Computed values

DFT (PBE) run on AlGaO3 (No. 161), neutral Al_Ga, 40-atom cell, from the pure elements (remark: doubtful: it includes the strain energy of another functional's geometry) finished: formation energy E_f = -3.11 eV
DFT (PBEsol) run on Cd6Se5Te (No. 1), neutral V_Se (site 3 of 5), 24-atom cell, from the pure elements finished: formation energy E_f = 2.57 eV
DFT (PBE) run on YCI, neutral Y_I in a sheet, 24-atom cell, from the pure elements (remark: doubtful: it includes the strain energy of another functional's geometry) finished: formation energy E_f = 4.28 eV
SevenNet-0 (machine-learned potential) run on W5Mo2C7 (No. 8), neutral V_W (site 4 of 5), 42-atom cell, from the pure elements finished: formation energy E_f = 2.50 eV
SevenNet-0 (machine-learned potential) run on ordered Ge1.5Si1.5N4 (No. 5), neutral V_Ge (site 1 of 2), 28-atom cell, from the pure elements finished: formation energy E_f = 8.25 eV
PBE+D3(BJ) run on β-sodium disulfide, neutral V_Na (site 2 of 2), 32-atom cell, Na-rich (remark: doubtful: it includes the strain energy of another functional's geometry) finished: formation energy E_f = 2.56 eV
r2SCAN meta-GGA run on fcc aluminum, neutral C_i, 36-atom cell, from the pure elements (remark: doubtful) finished: formation energy E_f = 1.33 eV
rev-vdW-DF2 run on HfZrS2Te2 (Pm), neutral Zr vacancy, 24-atom cell, from the pure elements finished: formation energy E_f = 4.72 eV
SevenNet-0 (machine-learned potential) run on ordered Ba0.5Sr0.5TiO3 (No. 107), neutral O_i, 30-atom cell, from the pure elements finished: formation energy E_f = 1.38 eV
r2SCAN meta-GGA run on stishovite (SiO2) (P42/mnm), neutral Si vacancy, 24-atom cell, Si-rich (remark: doubtful: it includes the strain energy of another functional's geometry) finished: formation energy E_f = 14.97 eV
PET-MAD-S 1.6 (machine-learned potential) run on ordered MgS0.8Te0.2 (No. 166), neutral V_Mg (site 2 of 3), 30-atom cell, from the pure elements finished: formation energy E_f = 3.22 eV
rev-vdW-DF2 run on GeSb2Te4 (GST124) (No. 160), neutral V_Te (next to 3 Ge), 28-atom cell, from the pure elements finished: formation energy E_f = 2.06 eV
rev-vdW-DF2 run on Zr3PtS4Te4 (No. 6), neutral Pt_Zr (site 1 of 3), 24-atom cell, from the pure elements (remark: doubtful: it includes the strain energy of another functional's geometry) finished: formation energy E_f = 3.36 eV
PBE+D3 run on MgZn5S6 (No. 8), neutral V_S (site 1 of 6), 36-atom cell, from the pure elements (remark: doubtful: it includes the strain energy of another functional's geometry) finished: formation energy E_f = 4.10 eV
DFT-LDA run on Si4C3Ge (Amm2), neutral Si vacancy (next to 4 C), 48-atom cell, from the pure elements (remark: doubtful: it includes the strain energy of another functional's geometry) finished: formation energy E_f = 3.66 eV
r2SCAN meta-GGA run on NaBiTi2O6 (sodium bismuth titanate) (No. 146), neutral V_Bi, 40-atom cell, from the pure elements finished: formation energy E_f = 5.59 eV
SevenNet-l3i5 (machine-learned potential) run on HfTa2C3 (P2/m), neutral Ta vacancy (site 2 of 3), 24-atom cell, from the pure elements finished: formation energy E_f = 4.87 eV
DFT (PBEsol) run on TeSe2 (No. 96), neutral V_Te, 24-atom cell, Se-rich (remark: doubtful: it includes the strain energy of another functional's geometry) finished: formation energy E_f = 1.14 eV
DFT (PBEsol) run on ordered In0.25Ga0.75N (No. 156), neutral V_N (site 1 of 4), 32-atom cell, from the pure elements finished: formation energy E_f = 1.40 eV
DFT (PBEsol) run on CuGaS2 (copper gallium sulfide) (No. 166), neutral V_Ga, 28-atom cell, from the pure elements finished: formation energy E_f = 1.36 eV
PET-MAD-S 1.6+D3(BJ) (machine-learned potential) run on ordered In0.5Al0.25Ga0.25As0.75Sb0.25 (No. 6), neutral In_As (next to 2 Al, 1 Ga and 1 In), 32-atom cell, from the pure elements finished: formation energy E_f = 2.69 eV
PET-OMat-S (machine-learned potential) run on AlB2-type ZrB2 (P6/mmm), neutral Zr vacancy, 24-atom cell, Zr-rich finished: formation energy E_f = 5.25 eV
DFT-LDA run on Y6AlGaC2 (Fm-3m), neutral Ga-on-Y antisite, 30-atom cell, from the pure elements (remark: doubtful: it includes the strain energy of another functional's geometry) finished: formation energy E_f = 2.10 eV
PBE+D3(BJ) run on ordered MoS0.5Se1.5 (No. 187), neutral V_Se (site 1 of 3), 36-atom cell, from the pure elements finished: formation energy E_f = 2.93 eV